Simulation summary

crystal  space group  method  cell volume per atom [Å³ per atom]
ordered Mg₀.₂₅Cd₀.₂₅Zn₀.₅O  I4̄2m  r²SCAN+rVV10  13